Calculations on substitutional Ag in silicon (charge 0, spin 1/2, about Cs symmetry, nucleus: Si with 4 Si at 2.34 to 2.36 Å, 6.73 Å from the atom with the most spin, mean of 3 alike) with PBEsol on HSE06 geometries (remark: not the lowest state that a search found; not HSE06's ground state; may be spin-contaminated; sensitive to the k-mesh; rough, as it's sensitive to the k-mesh; the isotropic part lacks core polarization) yield a ²⁹Si Fermi contact term of 13.8 MHz and a silicon-29 dipolar hyperfine coupling constant (A∥ − A_iso)/2 of 2.91 MHz.
With PBEsol on HSE06 geometries, we obtain for an O interstitial paired with an O interstitial in β-silicon nitride (charge -1, spin 1/2, about C1 symmetry, nucleus: Si with 4 N at 1.72 to 1.75 Å, 2.65 Å from the atom with the most spin) (remark: the isotropic part lacks core polarization) a ²⁹Si Fermi contact term of -50.5 MHz and a silicon-29 dipolar hyperfine coupling constant (A∥ − A_iso)/2 of -4.37 MHz.
With PBEsol on HSE06 geometries, we obtain for a F interstitial paired with a C atom occupying an O lattice site in alpha-quartz silicon dioxide in P3221, No. 154 (charge 0, spin 1/2, about C1 symmetry, nucleus: Si with 3 O at 1.61 Å and 1 C at 1.82 Å, 1.82 Å from the atom with the most spin, mean of 2 alike) (remark: the isotropic part lacks core polarization) a ²⁹Si Fermi contact term of 40.6 MHz and a silicon-29 dipolar hyperfine coupling constant (A∥ − A_iso)/2 of -2.02 MHz.
Calculations on a H interstitial paired with a missing O atom in orthorhombic disilicon dinitride oxide in Cmc21, No. 36 (charge -2, spin 1/2, about C1 symmetry, nucleus: Si with 3 N at 1.79 to 1.83 Å and 1 Si at 2.29 Å, 2.29 Å from the atom with the most spin) with PBEsol on HSE06 geometries (remark: the isotropic part lacks core polarization) yield a ²⁹Si Fermi contact term of -126 MHz and a silicon-29 dipolar hyperfine coupling constant (A∥ − A_iso)/2 of -18.0 MHz.
With DD-PBE0 on HSE06 geometries, we obtain for interstitial C paired with a B atom occupying a C lattice site in 4H-silicon carbide in P63mc, No. 186 (4H polytype, charge 0, spin 1/2, on the quasi-cubic site of C, about Cs symmetry, nucleus: Si with 3 C at 1.86 to 1.88 Å and 1 B at 1.90 Å, 2.56 Å from the atom with the most spin) (remark: this charge is never the stable one; the isotropic part lacks core polarization) a ²⁹Si Fermi contact term of -142 MHz and a silicon-29 dipolar hyperfine coupling constant (A∥ − A_iso)/2 of -13.0 MHz.
With PBEsol on HSE06 geometries, we obtain for a missing Si atom paired with a P atom occupying a Ge lattice site in zincblende SiGe (an ordered alloy, charge 0, spin 1/2, about Cs symmetry, nucleus: Si with 4 Ge at 2.39 to 2.43 Å, 5.91 Å from the atom with the most spin, mean of 2 alike) (remark: the isotropic part lacks core polarization) a ²⁹Si Fermi contact term of -16.0 MHz and a silicon-29 dipolar hyperfine coupling constant (A∥ − A_iso)/2 of -4.08 MHz.
With PBEsol on HSE06 geometries, we obtain for an Al atom occupying a Si lattice site in hafnon (hafnium orthosilicate) (charge 0, spin 1/2, about Cs symmetry, nucleus: Si with 4 O at 1.62 to 1.63 Å, 3.29 Å from the atom with the most spin) (remark: a lower, rearranged state exists; the isotropic part lacks core polarization) a ²⁹Si Fermi contact term of 3.12 MHz and a silicon-29 dipolar hyperfine coupling constant (A∥ − A_iso)/2 of -0.20 MHz.